| compound | system | functional | remark | result |
|---|---|---|---|---|
| Cl/Si(001)-(2×1) with one subsurface P atom under the active site | reaction H2(g) + Cl* → H* + HCl(g) (exchange with a surface group; the two bonds swap partners) at a surface Si atom, 2.36 nm² cell | r²SCAN+rVV10 | - | R(H-Si) in the transition-state geometry, new bond 1.72 Å; R(H-Cl) in the transition-state geometry, new bond 1.76 Å; transition-state interatomic distance of the H–H bond broken in the reaction 0.88 Å; transition-state interatomic distance of the Si–Cl bond broken in the reaction 2.71 Å; lower bound on the imaginary vibrational wavenumber of the transition state 641 cm⁻¹ |
| a-Si$_2$N$_2$O with NH$_2$, OH and NH surface densities of 1.7, 3.4 and 3.4 nm⁻² | reaction N-H* + Si2H6 → N-SiH3* + SiH4, 1.18 nm² cell | r²SCAN+rVV10 | one patch of a glass that a learned potential made; the slab has a lower form | H–Si separation at the saddle point for the bond that forms 2.57 Å; Si–N separation at the saddle point for the bond that forms 1.86 Å; N–H separation at the saddle point for the bond that breaks 1.04 Å; Si-Si separation in the transition state, bond broken in the reaction 3.01 Å; lower bound on the magnitude of the imaginary vibrational frequency at the transition state 154 cm⁻¹ |
| Si(100)-(2×1), with one Cl on each dimer atom | reaction BuSH → SBu* + H* (by S-H scission, opening one of the surface's Si-Si bonds; BuSH = butanethiol), 1.18 nm² cell | r²SCAN+rVV10 | - | H–Si separation at the saddle point for the bond that forms 1.89 Å; S–Si separation at the saddle point for the bond that forms 2.27 Å; S–H separation at the saddle point for the bond that breaks 1.49 Å; Si-Si separation in the transition state, bond broken in the reaction 3.08 Å; lower bound on the magnitude of the imaginary vibrational frequency at the transition state 710 cm⁻¹ |
| Cl-covered Si$_{0.5}$Ge$_{0.5}$(001)-(2×1) under −2.0% epitaxial strain, commensurate with Si | reaction GeH4(g) + Cl* → H* + GeH3Cl(g) (exchange with a surface group; the two bonds swap partners) at a surface Si atom, 2.36 nm² cell | r²SCAN+rVV10 | one random arrangement of the alloy | R(H-Si) in the transition-state geometry, new bond 1.58 Å; R(Ge-Cl) in the transition-state geometry, new bond 2.62 Å; transition-state interatomic distance of the H–Ge bond broken in the reaction 1.86 Å; transition-state interatomic distance of the Si–Cl bond broken in the reaction 2.45 Å; lower bound on the imaginary vibrational wavenumber of the transition state 283 cm⁻¹ |
| 4H-polytype SiC(0001) otherwise covered by H | reaction BH2* → BH* + H* (decomposition of an adsorbed fragment; the group's H moves to a surface Si atom that is two bonds from its site) at two neighbouring top atoms (Si-BH2 and bare Si), 0.98 nm² cell | r²SCAN+rVV10 | - | R(H-Si) in the transition-state geometry, new bond 1.56 Å; transition-state interatomic distance of the B–H bond broken in the reaction 1.84 Å; lower bound on the imaginary vibrational wavenumber of the transition state 264 cm⁻¹ |
| α-cristobalite SiO$_2$(101) at a hydroxyl coverage of 4.9 nm⁻² (one OH per silanol Si) | reaction O-H* + Si2Cl6 → O-SiCl3* + SiHCl3 (first ligand exchange; SiCl3 = trichlorosilyl), 1.63 nm² cell | r²SCAN+rVV10 | - | saddle-point distance R(H···Si) of the bond formed in the reaction 2.22 Å; saddle-point distance R(Si···O) of the bond formed in the reaction 1.75 Å; saddle-point distance R(O···H) of the bond broken in the reaction 1.04 Å; Si-Si distance at the transition state (a bond that the reaction breaks) 3.01 Å; lower bound for the imaginary frequency ν‡ at the saddle point 298 cm⁻¹ |